First-principles data

When a surface Hf atom (bonded to 6 O, and to O of the adsorbate; 1.8 Å below the adsorbate-free surface's top heavy atom) beside intact adsorbed CF3COOH on (-111)-oriented monoclinic HfO2 after surface hydroxylation (2.3 × 10¹⁴ terminal and 2.3 × 10¹⁴ bridging OH groups/cm²) (adsorption density 0.76 nm⁻²) is calculated with r2SCAN+rVV10 (remark: at best metastable, as a reacted form is lower; a bond of the surface opens), the shortest Hf–O bond is 2.05 Å, the maximum Hf–O bond length is 2.26 Å and the Hf–O bond length to the adsorbate is 2.34 Å.